Computed values

Compound	Theory	Shortest bond from adsorbate W to surface W [Å]	Shortest bond from adsorbate C to surface W [Å]	Shortest bond from adsorbate H to surface W [Å]	Longest W-C bond length within the adsorbate [Å]	W-H bond length within the adsorbate [Å]	Longest C-H bond length within the adsorbate [Å]
adsorbed W(CH3)4 on W(110)	rev-vdW-DF2	2.55	2.26	2.03	2.62	2.15	1.17